Within MP2 (Psi4), HF attack on H3Si–OCF3 is found to have an energy barrier of 1.095 eV and a ΔE of -0.309 eV.